Simulation summary

Formula; Case; Method; Remark; Slab deformation energy [eV]; Adsorbate distortion energy [eV]; Adsorbate-surface interaction energy E_int at the adsorbed geometry [eV]; Nonlocal correlation contribution to the adsorption energy (dispersion) [eV]
Sr(C5Me5)2 adsorbed on α-cristobalite SiO2(101) with 4.9 single silanols per nm²; 0.61 intact molecules per nm²; r²SCAN+rVV10; at best metastable, as a reacted form is lower in r2SCAN+rVV10; 0.43; 0.64; -2.45; -0.79